Calculated properties

(10-11)-oriented HgAs2 surface [P-3m1], 13.9 Å thick film by sX-LDA (remark: doubtful: it includes the strain energy of another functional's geometry) -> surface energy 0.55 J/m2